Simulation summary

We ran PBEsol ΔSCF on r2SCAN+rVV10 geometries on a surface Ru atom (bonded to 2 H and 9 Ru, and to N of the adsorbate; 0.1 Å above the adsorbate-free surface's top heavy atom; one of 3 alike) beside reacted atomic N (turned into NH (with H from the slab, on Ru)) on Ru(0001) slab with H adatoms in threefold fcc sites at full monolayer coverage (surface concentration Γ = 0.99 nm⁻²) (remark: other products may be lower) and found that its Ru 3d5/2 XPS peak position on a Fermi-referenced binding-energy scale calibrated with one measured line is 280.03 eV and its Ru 3d5/2 CLS relative to the substrate component is 0.04 eV.